Calculated properties

Calculations on the (100) surface of CsCo2S2 (I4/mmm) (5.6 Å film) with GGA-PBEsol yield a vacuum work function of 3.51 eV.
Calculations on the tetragonal PdZn$_{3}$ (100) surface (I4/mmm, No. 139) (slab thickness = 7.4 Å) with GGA-PBEsol yield a vacuum work function of 4.48 eV.
Calculations on the cubic PtCu$_{2}$Al (110) surface (F$\bar{4}$3m, No. 216) (slab thickness = 6.3 Å) with HSE12s yield a vacuum work function of 4.78 eV.
Calculations on the (101) surface of V5MoMn4 (P4/mmm) (11.3 Å film) with HSE yield a vacuum work function of 3.93 eV.
Calculations on the (311) surface of Au3Cu (Pm-3m) (4.8 Å film) with r²SCAN yield a vacuum work function of 5.06 eV.
Calculations on a two-dimensional crystal of NbWS$_{2}$Te$_{2}$ with SOGGA (remark: doubtful) yield a vacuum work function of 4.93 eV.
With r2SCAN+SOC, we obtain for the hexagonal BaSi$_{2}$ (10$\bar{1}$1) surface (P6/mmm, No. 191) (slab thickness = 8.7 Å) a vacuum work function of 3.05 eV.
With WC, we obtain for the monoclinic CoPdAu$_{2}$Sn$_{4}$ (010) surface (C2/m, No. 12) (slab thickness = 10.3 Å) a vacuum work function of 4.45 eV.